Calculated properties

Y3Al4Si6 (P-3m1) / DFT (r2SCAN) / number of 4d electrons per yttrium atom in filled states: 2.2 / centroid of the occupied Y 4d PDOS (E_F = 0): -2.95 eV / number of 3p electrons per aluminum atom in filled states: 1.9 / centroid of the occupied Al 3p PDOS (E_F = 0): -5.14 eV / number of 3p electrons per silicon atom in filled states: 3.1 / centroid of the occupied Si 3p PDOS (E_F = 0): -3.74 eV
C3H5N (Pnma) / r²SCAN+rVV10 / number of 2p electrons per carbon atom in filled states: 2.9 / barycentre of the filled part of the C 2p band referenced to the valence band edge E_v: -2.95 eV / number of 1s electrons per hydrogen atom in filled states: 0.7 / barycentre of the filled part of the H 1s band referenced to the valence band edge E_v: -3.47 eV / number of 2p electrons per nitrogen atom in filled states: 3.5 / barycentre of the filled part of the N 2p band referenced to the valence band edge E_v: -1.18 eV
La2Pd15Ag2 (R-3m) / DFT (r2SCAN) / number of 5d electrons per lanthanum atom in filled states: 1.8 / centroid of the occupied La 5d PDOS (E_F = 0): -2.69 eV / number of 4f electrons per lanthanum atom in filled states: 0.2 / centroid of the occupied La 4f PDOS (E_F = 0): -1.99 eV / number of 4d electrons per palladium atom in filled states: 9.3 / centroid of the occupied Pd 4d PDOS (E_F = 0): -2.52 eV
Pt4AlSi (P4/mmm) / DFT (r2SCAN) / number of 5d electrons per platinum atom in filled states: 9.0 / centroid of the occupied Pt 5d PDOS (E_F = 0): -4.06 eV / number of 3p electrons per aluminum atom in filled states: 2.2 / centroid of the occupied Al 3p PDOS (E_F = 0): -4.67 eV / number of 3p electrons per silicon atom in filled states: 2.7 / centroid of the occupied Si 3p PDOS (E_F = 0): -5.59 eV
YbCsBr3 (Pm-3m) / r²SCAN+rVV10 / number of 5p electrons per cesium atom in filled states: 6.0 / barycentre of the filled part of the Cs 5p band referenced to the valence band edge E_v: -10.76 eV / number of 5d electrons per ytterbium atom in filled states: 1.1 / barycentre of the filled part of the Yb 5d band referenced to the valence band edge E_v: -5.65 eV / number of 4f electrons per ytterbium atom in filled states: 14 / barycentre of the filled part of the Yb 4f band referenced to the valence band edge E_v: -0.09 eV
PtPd5Sc6 (Immm) / DFT (r2SCAN) / number of 3d electrons per scandium atom in filled states: 1.7 / centroid of the occupied Sc 3d PDOS (E_F = 0): -2.59 eV / number of 4d electrons per palladium atom in filled states: 9.3 / centroid of the occupied Pd 4d PDOS (E_F = 0): -3.70 eV / number of 5d electrons per platinum atom in filled states: 9.0 / centroid of the occupied Pt 5d PDOS (E_F = 0): -3.98 eV
Pt3RhLa2Sb4 (P-4m2) / DFT (r2SCAN) / number of 5d electrons per lanthanum atom in filled states: 2.1 / centroid of the occupied La 5d PDOS (E_F = 0): -2.60 eV / number of 4f electrons per lanthanum atom in filled states: 0.2 / centroid of the occupied La 4f PDOS (E_F = 0): -1.80 eV / number of 4d electrons per rhodium atom in filled states: 8.5 / centroid of the occupied Rh 4d PDOS (E_F = 0): -2.17 eV
VHfNaSe4 (Cm) / r²SCAN+rVV10 / number of 5d electrons per hafnium atom in filled states: 2.7 / number of 3d electrons per vanadium atom in filled states: 3.6 / barycentre of the filled part of the V 3d band referenced to the valence band edge E_v: -1.65 eV / number of 4p electrons per selenium atom in filled states: 4.7 / barycentre of the filled part of the Se 4p band referenced to the valence band edge E_v: -2.76 eV
C10H14F3NO3S (P2_1) / r²SCAN+rVV10 / number of 2p electrons per carbon atom in filled states: 2.6 / barycentre of the filled part of the C 2p band referenced to the valence band edge E_v: -5.51 eV / number of 1s electrons per hydrogen atom in filled states: 0.6 / barycentre of the filled part of the H 1s band referenced to the valence band edge E_v: -5.36 eV / number of 2p electrons per oxygen atom in filled states: 4.6 / barycentre of the filled part of the O 2p band referenced to the valence band edge E_v: -3.94 eV
Ru2MnV (Fm-3m) / DFT (r2SCAN) / number of 3d electrons per vanadium atom in filled states: 3.8 / centroid of the occupied V 3d PDOS (E_F = 0): -2.48 eV / number of 3d electrons per manganese atom in filled states: 5.5 / centroid of the occupied Mn 3d PDOS (E_F = 0): -2.85 eV / number of 4d electrons per ruthenium atom in filled states: 7.4 / centroid of the occupied Ru 4d PDOS (E_F = 0): -2.91 eV
MnNiRbS3 (P2_1/m) / DFT (r2SCAN) / number of 3p electrons per sulfur atom in filled states: 4.9 / centroid of the occupied S 3p PDOS (E_F = 0): -3.30 eV
AlGaCu4TiSc (P4/mmm) / DFT (r2SCAN) / number of 3d electrons per scandium atom in filled states: 2.1 / centroid of the occupied Sc 3d PDOS (E_F = 0): -2.48 eV / number of 3d electrons per titanium atom in filled states: 3.1 / centroid of the occupied Ti 3d PDOS (E_F = 0): -2.18 eV / number of 3d electrons per copper atom in filled states: 9.7 / centroid of the occupied Cu 3d PDOS (E_F = 0): -3.73 eV
Zn6Ag6Mg (Immm) / DFT (r2SCAN) / number of 4d electrons per silver atom in filled states: 9.9 / centroid of the occupied Ag 4d PDOS (E_F = 0): -5.15 eV / number of 3d electrons per zinc atom in filled states: 10 / centroid of the occupied Zn 3d PDOS (E_F = 0): -7.79 eV
AgLa2Si (Amm2) / DFT (r2SCAN) / number of 5d electrons per lanthanum atom in filled states: 2.1 / centroid of the occupied La 5d PDOS (E_F = 0): -1.69 eV / number of 4f electrons per lanthanum atom in filled states: 0.1 / centroid of the occupied La 4f PDOS (E_F = 0): -1.28 eV / number of 4d electrons per silver atom in filled states: 9.7 / centroid of the occupied Ag 4d PDOS (E_F = 0): -5.31 eV
Pb3Y5 (P6_3/mcm) / DFT (r2SCAN) / number of 4d electrons per yttrium atom in filled states: 2.0 / centroid of the occupied Y 4d PDOS (E_F = 0): -1.64 eV / number of 6s electrons per lead atom in filled states: 1.5 / centroid of the occupied Pb 6s PDOS (E_F = 0): -8.95 eV / number of 6p electrons per lead atom in filled states: 3.2 / centroid of the occupied Pb 6p PDOS (E_F = 0): -2.18 eV
VAgF5 (C2/c) / r²SCAN+U / number of 4d electrons per silver atom in filled states: 9.9 / barycentre of the filled part of the Ag 4d band referenced to the valence band edge E_v: -1.01 eV / number of 3d electrons per vanadium atom in filled states: 2.7 / barycentre of the filled part of the V 3d band referenced to the valence band edge E_v: -4.57 eV / number of 2p electrons per fluorine atom in filled states: 5.5 / barycentre of the filled part of the F 2p band referenced to the valence band edge E_v: -4.81 eV
Zr3Ni2IrAl3 (P-62m) / DFT (r2SCAN) / number of 3p electrons per aluminum atom in filled states: 2.4 / centroid of the occupied Al 3p PDOS (E_F = 0): -3.00 eV
CsBe2UCl8 (R-3) / r²SCAN+U / number of 5p electrons per cesium atom in filled states: 6.0 / barycentre of the filled part of the Cs 5p band referenced to the valence band edge E_v: -7.77 eV / number of 6d electrons per uranium atom in filled states: 1.5 / number of 5f electrons per uranium atom in filled states: 3.2 / barycentre of the filled part of the U 5f band referenced to the valence band edge E_v: -0.05 eV / number of 3p electrons per chlorine atom in filled states: 5.4
larsenite (ZnPbSiO4) / DFT (r2SCAN) / number of 6s electrons per lead atom in filled states: 1.8 / barycentre of the filled part of the Pb 6s band referenced to the valence band edge E_v: -5.25 eV / number of 6p electrons per lead atom in filled states: 0.9 / barycentre of the filled part of the Pb 6p band referenced to the valence band edge E_v: -2.87 eV / number of 3d electrons per zinc atom in filled states: 9.9 / barycentre of the filled part of the Zn 3d band referenced to the valence band edge E_v: -4.37 eV
SnIn2PtIr2Y3 (Amm2) / DFT (r2SCAN) / number of 4d electrons per yttrium atom in filled states: 2.0 / centroid of the occupied Y 4d PDOS (E_F = 0): -2.58 eV / number of 5d electrons per iridium atom in filled states: 8.2 / centroid of the occupied Ir 5d PDOS (E_F = 0): -2.34 eV / number of 5d electrons per platinum atom in filled states: 9.0 / centroid of the occupied Pt 5d PDOS (E_F = 0): -3.64 eV
C5H3AgO3 (P2_1/c) / r²SCAN+rVV10 / number of 4d electrons per silver atom in filled states: 9.9 / barycentre of the filled part of the Ag 4d band referenced to the valence band edge E_v: -2.03 eV / number of 1s electrons per hydrogen atom in filled states: 0.7 / barycentre of the filled part of the H 1s band referenced to the valence band edge E_v: -7.26 eV / number of 2p electrons per carbon atom in filled states: 2.6 / barycentre of the filled part of the C 2p band referenced to the valence band edge E_v: -5.71 eV
GaPt3Sr3 (C2/m) / DFT (r2SCAN) / number of 5d electrons per platinum atom in filled states: 9.4 / centroid of the occupied Pt 5d PDOS (E_F = 0): -2.91 eV / number of 4s electrons per gallium atom in filled states: 1.5 / centroid of the occupied Ga 4s PDOS (E_F = 0): -6.41 eV / number of 4p electrons per gallium atom in filled states: 2.2 / centroid of the occupied Ga 4p PDOS (E_F = 0): -3.26 eV
La2Rh4PtGe3 (P-4m2) / DFT (r2SCAN) / number of 5d electrons per lanthanum atom in filled states: 2.0 / centroid of the occupied La 5d PDOS (E_F = 0): -2.79 eV / number of 4f electrons per lanthanum atom in filled states: 0.2 / centroid of the occupied La 4f PDOS (E_F = 0): -1.98 eV / number of 4d electrons per rhodium atom in filled states: 8.4 / centroid of the occupied Rh 4d PDOS (E_F = 0): -2.71 eV
double perovskite RuGdBa2O6 / DFT (r2SCAN) / number of 5p electrons per barium atom in filled states: 5.9 / barycentre of the filled part of the Ba 5p band referenced to the valence band edge E_v: -11.51 eV / number of 5d electrons per gadolinium atom in filled states: 1.4 / barycentre of the filled part of the Gd 5d band referenced to the valence band edge E_v: -3.21 eV / number of 4f electrons per gadolinium atom in filled states: 7.1 / barycentre of the filled part of the Gd 4f band referenced to the valence band edge E_v: -2.55 eV
ZrNiPtIn (F-43m) / DFT (r2SCAN) / number of 4d electrons per zirconium atom in filled states: 3.0 / centroid of the occupied Zr 4d PDOS (E_F = 0): -3.00 eV / number of 3d electrons per nickel atom in filled states: 8.9 / centroid of the occupied Ni 3d PDOS (E_F = 0): -1.66 eV / number of 5d electrons per platinum atom in filled states: 8.9 / centroid of the occupied Pt 5d PDOS (E_F = 0): -4.01 eV
InZnPd (Cmcm) / DFT (r2SCAN) / number of 5p electrons per indium atom in filled states: 2.4 / centroid of the occupied In 5p PDOS (E_F = 0): -3.35 eV
Rh6YSb4 (P-6m2) / DFT (r2SCAN) / number of 4d electrons per yttrium atom in filled states: 2.1 / centroid of the occupied Y 4d PDOS (E_F = 0): -2.99 eV / number of 4d electrons per rhodium atom in filled states: 8.5 / centroid of the occupied Rh 4d PDOS (E_F = 0): -2.69 eV / number of 5s electrons per antimony atom in filled states: 1.5 / centroid of the occupied Sb 5s PDOS (E_F = 0): -10.70 eV
Sc5SiO5 (C2/m) / DFT (r2SCAN) / number of 3d electrons per scandium atom in filled states: 1.5 / centroid of the occupied Sc 3d PDOS (E_F = 0): -4.20 eV / number of 3p electrons per silicon atom in filled states: 3.3 / centroid of the occupied Si 3p PDOS (E_F = 0): -2.42 eV / number of 2p electrons per oxygen atom in filled states: 5.0 / centroid of the occupied O 2p PDOS (E_F = 0): -5.46 eV
La2PdAgZn4 (Amm2) / DFT (r2SCAN) / number of 5d electrons per lanthanum atom in filled states: 2.8 / centroid of the occupied La 5d PDOS (E_F = 0): -2.25 eV / number of 4f electrons per lanthanum atom in filled states: 0.2 / centroid of the occupied La 4f PDOS (E_F = 0): -1.59 eV / number of 4d electrons per palladium atom in filled states: 9.4 / centroid of the occupied Pd 4d PDOS (E_F = 0): -3.22 eV
ZrLi2TeO6 (R3) / DFT (r2SCAN) / number of 4d electrons per zirconium atom in filled states: 1.8 / barycentre of the filled part of the Zr 4d band referenced to the valence band edge E_v: -2.98 eV / number of 5s electrons per tellurium atom in filled states: 0.7 / barycentre of the filled part of the Te 5s band referenced to the valence band edge E_v: -8.90 eV / number of 5p electrons per tellurium atom in filled states: 1.2 / barycentre of the filled part of the Te 5p band referenced to the valence band edge E_v: -5.04 eV
NpAg2Cs2Se4 (C2/m) / r²SCAN+rVV10 / number of 5p electrons per cesium atom in filled states: 6.0 / barycentre of the filled part of the Cs 5p band referenced to the valence band edge E_v: -8.69 eV / number of 4d electrons per silver atom in filled states: 9.8 / barycentre of the filled part of the Ag 4d band referenced to the valence band edge E_v: -3.74 eV / number of 6d electrons per neptunium atom in filled states: 2.3 / number of 5f electrons per neptunium atom in filled states: 4.0
Ga6AgCa (P4/mmm) / DFT (r2SCAN) / number of 4d electrons per silver atom in filled states: 9.6 / centroid of the occupied Ag 4d PDOS (E_F = 0): -6.00 eV / number of 4s electrons per gallium atom in filled states: 1.1 / centroid of the occupied Ga 4s PDOS (E_F = 0): -6.62 eV / number of 4p electrons per gallium atom in filled states: 2.2 / centroid of the occupied Ga 4p PDOS (E_F = 0): -3.57 eV